Compound & Symmetry & Case & Functional & Remark & Result \\
\hline
monoclinic HfO₂ & P2₁/c, no. 14 & H–Ti complex (Hᵢ–Ti_Hf), in its lowest form at each charge & HSE06 & the supercell may bias an open shell's anisotropy; not checked against measurements & biaxial strain coefficient of the formation energy, (001) plane, tensile strain positive, charge state q = 0 -4 meV/%; slope of defect formation energy vs. axial tensile strain, uniaxial stress in the [100] direction, q = 0 -12 meV/% \\
beta-Si₃N₄ & - & C–B complex (C_N–B_Si), in its lowest form at each charge & HSE06 & the supercell may bias an open shell's anisotropy; not checked against measurements & change in formation energy per unit tensile biaxial strain in the (001) plane for charge state -1 with the Fermi level at the valence band maximum 15 meV/%; strain derivative of the defect formation energy for uniaxial stress along [100] (tensile strain positive), charge state -1, EF at the VBM, minimum over defect orientations -2 meV/%; strain coefficient of the formation energy (tension positive) for uniaxial loading along [100] with free lateral relaxation, most positive over orientations, charge -1, Fermi level at EV 12 meV/% \\